First-principles data

MACE-MPA-0 (machine-learned potential) run on Co₅Pd₃ (space group P6̄m2) finished: wavenumber of the lowest-lying optical phonon at the Brillouin zone centre (negative if imaginary) = 39.58 cm⁻¹
DFT (PBEsol) run on aluminum antimonide (AlSb) (space group P4/mmm) finished: wavenumber of the lowest-lying optical phonon at the Brillouin zone centre (negative if imaginary) = 112.4 cm⁻¹
r2SCAN+D3(BJ) run on MoSeTe (space group P6̄m2), -4.5% (0001) biaxial strain finished: wavenumber of the lowest-lying optical phonon at the Brillouin zone centre (negative if imaginary) = 26.34 cm⁻¹
MACE-MPA-0 (machine-learned potential) run on AlCu (space group P4/mmm), +1.5% (001) biaxial strain finished: wavenumber of the lowest-lying optical phonon at the Brillouin zone centre (negative if imaginary) = 196.4 cm⁻¹
PET-OMAD-S (machine-learned potential) run on SrSiSb (space group R3) finished: wavenumber of the lowest-lying optical phonon at the Brillouin zone centre (negative if imaginary) = -60.42 cm⁻¹
DFT (PBEsol) run on SrNb2O6 (space group P4/mmm), +2.25% biaxial strain in the (001) plane finished: wavenumber of the lowest-lying optical phonon at the Brillouin zone centre (negative if imaginary) = -230.6 cm⁻¹, mean electronic dielectric constant ε_∞ = 6.238, n_avg (long-wavelength limit, mean over directions) = 2.498, signed birefringence (n_ε − n_ω) = -0.023
MACE-MPA-0 (machine-learned potential) run on Nb₂MnFe (space group P4/mmm) finished: wavenumber of the lowest-lying optical phonon at the Brillouin zone centre (negative if imaginary) = 116.1 cm⁻¹
PET-OMAD-S+D3(BJ) (machine-learned potential) run on AgAlSSe (space group R3m), -1.5% (0001) biaxial strain finished: wavenumber of the lowest-lying optical phonon at the Brillouin zone centre (negative if imaginary) = 38.49 cm⁻¹
DFT-LDA run on titanium monosilicide (TiSi) (space group Cmmm), -0.8% axial strain in the [001] direction finished: wavenumber of the lowest-lying optical phonon at the Brillouin zone centre (negative if imaginary) = 134.0 cm⁻¹
PET-OMat-S (machine-learned potential) run on rock-salt GeC (space group Fm-3m), -1.5% biaxial strain in the (001) plane finished: wavenumber of the lowest-lying optical phonon at the Brillouin zone centre (negative if imaginary) = -87.29 cm⁻¹
MACE-MPA-0 (machine-learned potential) run on In₄P₃Cl₃ (space group Cm) finished: wavenumber of the lowest-lying optical phonon at the Brillouin zone centre (negative if imaginary) = 14.70 cm⁻¹
r2SCAN meta-GGA run on LuIn₂GaO₆ (space group P6̄m2) finished: wavenumber of the lowest-lying optical phonon at the Brillouin zone centre (negative if imaginary) = 58.45 cm⁻¹
DFT (PBEsol) run on Lu2Si2O7 (space group C2/m), +2.4% uniaxial strain along [100], other dimensions held finished: wavenumber of the lowest-lying optical phonon at the Brillouin zone centre (negative if imaginary) = 87.95 cm⁻¹, mean electronic dielectric constant ε_∞ = 3.317, n_avg (long-wavelength limit, mean over directions) = 1.821 [experimental value: Lu2Si2O7 (C2/m): refractive index 1.74 (Ce-doped)]
DFT (PBEsol) run on HZO (HfZrO₄) (space group R3̄m), at a pressure of 6 GPa finished: wavenumber of the lowest-lying optical phonon at the Brillouin zone centre (negative if imaginary) = 114.5 cm⁻¹
PET-OMat-S (machine-learned potential) run on Co2VSi6 (space group P-3m1) finished: wavenumber of the lowest-lying optical phonon at the Brillouin zone centre (negative if imaginary) = 120.8 cm⁻¹
PET-OMat-S (machine-learned potential) run on AgCrS2 (space group R3m) finished: wavenumber of the lowest-lying optical phonon at the Brillouin zone centre (negative if imaginary) = 32.14 cm⁻¹
DFT (PBE) run on CaCdF₄ (space group R3̄m) finished: wavenumber of the lowest-lying optical phonon at the Brillouin zone centre (negative if imaginary) = 106.4 cm⁻¹, mean electronic dielectric constant ε_∞ = 2.512, n_avg (long-wavelength limit, mean over directions) = 1.585, signed birefringence (n_ε − n_ω) = -0.006
DFT (PBEsol) run on SnPbSe₂ (space group R3̄m), -1.2% (101̄0) biaxial strain finished: wavenumber of the lowest-lying optical phonon at the Brillouin zone centre (negative if imaginary) = 44.57 cm⁻¹
PET-OMAD-S (machine-learned potential) run on CdC₂Se₂ (space group Pc) finished: wavenumber of the lowest-lying optical phonon at the Brillouin zone centre (negative if imaginary) = 79.98 cm⁻¹
DFT (PBEsol) run on YLuO₃ (space group P3m1), +2.4% axial strain in the [0001] direction finished: wavenumber of the lowest-lying optical phonon at the Brillouin zone centre (negative if imaginary) = 118.4 cm⁻¹, mean electronic dielectric constant ε_∞ = 4.420, n_avg (long-wavelength limit, mean over directions) = 2.102, signed birefringence (n_ε − n_ω) = -0.050
DFT-LDA run on CrIr₃ (space group Pm3̄m) finished: wavenumber of the lowest-lying optical phonon at the Brillouin zone centre (negative if imaginary) = 125.8 cm⁻¹
DFT (PBE) run on Cd₄SeTe₃ (space group P3m1) finished: wavenumber of the lowest-lying optical phonon at the Brillouin zone centre (negative if imaginary) = 19.71 cm⁻¹
DFT (PBE) run on MgZnSSe (space group Pmm2), +2% axial strain in the [001] direction finished: wavenumber of the lowest-lying optical phonon at the Brillouin zone centre (negative if imaginary) = 81.86 cm⁻¹, mean electronic dielectric constant ε_∞ = 5.364
MACE-MPA-0 (machine-learned potential) run on WHfCAl (space group R3m) finished: wavenumber of the lowest-lying optical phonon at the Brillouin zone centre (negative if imaginary) = 110.6 cm⁻¹